1. Cl⁻ production by DEA to gas-phase SbCl2I with SbClI as the neutral fragment: PBE0-D3(BJ)//ωB97X-D3(BJ) (remark: not checked against measurements) thermochemical threshold energy at 0 K -0.25 eV
2. gas-phase dissociative ionization e⁻ + InMe(NH2) → InMe + NH2⁺ + 2 e⁻: CCSD(T)//ωB97X-D3(BJ) (remark: not checked against measurements) thermochemical threshold energy at 0 K 12.72 eV
3. O⁻ formation from gaseous RuO3F2 by electron-induced ion-pair dissociation, leaving RuO2F2⁺: r²SCAN-D4//ωB97X-D3(BJ) (remark: not checked against measurements) thermochemical threshold energy at 0 K 11.75 eV
4. gas-phase dissociative ionization e⁻ + FeCpEt(CO) → FeCp(CO)⁺ + C2H5 + 2 e⁻: r²SCAN-D4//ωB97X-D3(BJ) (remark: not checked against measurements; a ground state's spin is unsure) thermochemical threshold energy at 0 K 9.35 eV